In2MgP4 in I-42d, #122 by DFT-HSE06 → valence band complexity factor Nv*K* from HSE06 5.4, minimum effective mass of holes over all directions at the HSE06 level 0.58 mₑ, largest eigenvalue of the HSE06 hole effective mass tensor 2.08 mₑ, smallest HSE06 direct gap between the top two valence bands near the band edge 0.01 eV, assured Nv*K* for holes (HSE06) 5.4, assured m*_DOS,h (HSE06) 3.42 mₑ
O4RhV in Cmm2, #35 by r²SCAN+U → ΔHf -1.8 eV/atom
BaLu2O4 in Pnma, #62 by a fit to the RPA's screening (on r²SCAN's bands) → screening wavenumber 1.44 Å⁻¹
Re3Cu3As4 in R-3 by DFT-r2SCAN → calculated E_gap 0.1 eV
rock-salt NY in Fm-3m, #225, temperature: 300 by Boltzmann equation in PET-MAD, on a structure that the potential relaxed and DFT didn't → mean lattice thermal conductivity κL at 300 K (BTE, machine learning potential) 16.66 W/mK, κL along the highest-κL direction (BTE, MLIP, 300 K) 16.66 W/mK, MLIP-BTE phonon thermal conductivity at 300 K, minimised over all directions 16.66 W/mK, lattice thermal conductivity anisotropy ratio κ_max/κ_min at 300 K (BTE, machine-learned potential) 1.00, directionally averaged lattice thermal conductivity κL of the isotopically pure crystal at 300 K from the phonon BTE with an ML potential 16.66 W/mK, mean frequency-normalised phonon linewidth at 300 K from MLIP-based Boltzmann transport 1.96 %
LiTe3 in Im-3m, #229 by r²SCAN+rVV10 → ΔHf -0.4 eV/atom
BeGeOs in P3_112, #151 by DFT-HSE06 → calculated E_gap 0.8 eV
Cd2Te3Zn in P4_2/mmc, #131 by r²SCAN+rVV10 → net spin moment 0.0 Bohr magnetons per atom